## YMg2SbO6 [R-3, rhombohedral]
SevenNet-l3i5 (machine-learned potential) results
C44: 64.62 GPa
ν_H: 0.269
longitudinal wave speed c_L in a polycrystal: 7.126 km s⁻¹
v_t (polycrystal): 4.005 km s⁻¹
elastic Debye temperature θ_D: 565.9 K

## AlNaI4 [I-4, tetragonal]
PET-OMat-S (machine-learned potential) results
C44: 2.99 GPa
ν_H: 0.261
longitudinal wave speed c_L in a polycrystal: 1.329 km s⁻¹
v_t (polycrystal): 0.755 km s⁻¹
elastic Debye temperature θ_D: 67.37 K

## SrBaSbF [P4/nmm, tetragonal]
PET-MAD-S 1.6 (machine-learned potential) results
C44: 9.24 GPa
ν_H: 0.330
longitudinal wave speed c_L in a polycrystal: 3.226 km s⁻¹
v_t (polycrystal): 1.625 km s⁻¹
elastic Debye temperature θ_D: 170.9 K

## HfBe5 [P6/mmm, hexagonal]
PET-OMAD-S (machine-learned potential) results
C44: 149.5 GPa
ν_H: 0.160
longitudinal wave speed c_L in a polycrystal: 6.452 km s⁻¹
v_t (polycrystal): 4.105 km s⁻¹
elastic Debye temperature θ_D: 622.5 K